Simulation summary

Cs2SnGeCl6 (#123), at p = 8 GPa; GGA-PBEsol; unit-cell parameter a 5.050 Å; lattice constant c 10.05 Å; mass per unit volume 4.338 g/cm^3; mean nearest-neighbor separation 2.698 Å
ordered InP0.2As0.8 (#119); r²SCAN; unit-cell parameter a 4.295 Å; lattice constant c 30.29 Å; mass per unit volume 5.379 g/cm^3; mean nearest-neighbor separation 2.622 Å; min. As–1NN distance 2.638 Å; maximum distance from As to its first-shell neighbors 2.640 Å